DFT results

* MgIrO4 (space group No. 30), S incorporated on the O sublattice (S_O) (next to 2 Ir and 1 Mg), 1 in every 16 substituted: r2SCAN lattice constant a 5.255 Å, unit-cell parameter b 4.422 Å, lattice parameter c 5.654 Å, ⟨d⟩ from the doped site to its 3 NNs 2.050 Å, ΔV/V (per-atom volumes) 3.456 %
* ordered Ga0.6Al0.4P0.2Sb0.8 (space group No. 160): r2SCAN lattice constant a 4.261 Å, lattice parameter c 52.23 Å, density 4.740 g/cm^3, average nearest-neighbor distance 2.569 Å, shortest interatomic contact 2.362 Å
* Ti2C (space group No. 227), S incorporated on the C sublattice (S_C), S doping level: 25%: r2SCAN lattice constant a 8.798 Å, ⟨d⟩ from the doped site to its 6 NNs 2.311 Å, ΔV/V (per-atom volumes) 5.967 %
* Ti5Pt3 (space group No. 65): r2SCAN lattice constant a 7.845 Å, unit-cell parameter b 8.212 Å, lattice parameter c 3.916 Å